Simulation summary

At the PET-OMat-S (machine-learned potential) level, PdNiGeSi in No. 6 (under biaxial strain of +4.5% in the (001) plane) shows a volume of 14.9 Å³ per atom.
According to Tersoff (force field), hexagonal-diamond Ge (+1% strain along the [11-20] axis, no transverse cell relaxation) has a min. optical phonon freq. at Γ (imag. as negative) of 109.7 cm⁻¹.
According to GGA-PBE, HgPbSTe in No. 123 (external pressure of 1.5 GPa) has a cell length a of 4.166 Å, a cell parameter along the c axis of 6.401 Å, a crystallographic density D_x of 8.482 g/cm^3, an average nearest-neighbor distance ⟨d_NN⟩ of 2.946 Å and an average nearest-neighbor distance at the 6-coordinate Pb site of 3.031 Å.
According to GGA-PBEsol, In2Ga3AlSb6 in P3m1 has a volume of 30.7 Å³ per atom.